Simulation summary

We ran r2SCAN+U on Ba2CrTaO6 [Fm-3m] (at 300 K) and found that its cubic-to-harmonic force ratio in percent at classical thermal displacements is 15, its % of heat-carrying phonon scattering from 4ph processes is 4 and its percentage contribution of tunneling to thermal conductivity is 3.
When CrCaF5 [C2/c, #15] (at 300 kelvin) is calculated with r2SCAN+U, the cubic-to-harmonic force ratio in percent at classical thermal displacements is 18, the % of heat-carrying phonon scattering from 4ph processes is 30 and the percentage contribution of tunneling to thermal conductivity is 18.
We ran r2SCAN on Yb2O2CN2 [P-3m1, #164] (at 300 kelvin) and found that its cubic-to-harmonic force ratio in percent at classical thermal displacements is 16, its % of heat-carrying phonon scattering from 4ph processes is 13 and its percentage contribution of tunneling to thermal conductivity is 3.
When scheelite-type barium molybdate [I41/a, #88] (at 300 kelvin) is calculated with r2SCAN, the cubic-to-harmonic force ratio in percent at classical thermal displacements is 15, the % of heat-carrying phonon scattering from 4ph processes is 13 and the percentage contribution of tunneling to thermal conductivity is 9.
When Ni3CoSi8 [Pm-3m, #221] (at 600 kelvin) is calculated with r2SCAN, the cubic-to-harmonic force ratio in percent at classical thermal displacements is 20, the % of heat-carrying phonon scattering from 4ph processes is 11 and the percentage contribution of tunneling to thermal conductivity is 5.
When AlInF6 [R-3, #148] (at 600 kelvin) is calculated with r2SCAN, the cubic-to-harmonic force ratio in percent at classical thermal displacements is 24, the % of heat-carrying phonon scattering from 4ph processes is 17 and the percentage contribution of tunneling to thermal conductivity is 15.
When Cd3MgO4 [Cmmm, #65] (at 300 kelvin) is calculated with r2SCAN, the cubic-to-harmonic force ratio in percent at classical thermal displacements is 19, the % of heat-carrying phonon scattering from 4ph processes is 10 and the percentage contribution of tunneling to thermal conductivity is 8.
We ran r2SCAN+U on V2O3F [Cmcm, #63] (at 600 kelvin) and found that its cubic-to-harmonic force ratio in percent at classical thermal displacements is 21, its % of heat-carrying phonon scattering from 4ph processes is 8 and its percentage contribution of tunneling to thermal conductivity is 7.